compound, symmetry, system, method, result
LiF2H, "R-3m, #166", -, r²SCAN+rVV10, computed lowest direct bandgap 9.334 eV
In3GaPAs3, "P3m1, #156", +0.75% biaxial strain in the (0001) plane, HSE06, computed lowest direct bandgap 0.535 eV
Ga3AlSe2S2, "P3m1, #156", -, PBEsol+D3(BJ), computed lowest direct bandgap 1.595 eV
Mg2ZrSnN4, "P2/m, #10", -, HSE06, computed lowest direct bandgap 2.764 eV
C6H6GaIO2, P-1, -, LDA, computed lowest direct bandgap 3.183 eV
Mg2Cd3ZnS6, "P2/m, #10", -, r²SCAN+D3(BJ), computed lowest direct bandgap 1.442 eV
Ga6Al2Se5S3, "P3m1, #156", +3% biaxial strain in the (0001) plane, LDA, computed lowest direct bandgap 0.649 eV
cubic KCdF3, "Pm-3m, #221", on the lattice of RbCdF3, evGW0@r²SCAN, computed lowest direct bandgap 8.624 eV; median photon energy of the optical transitions 17.98 eV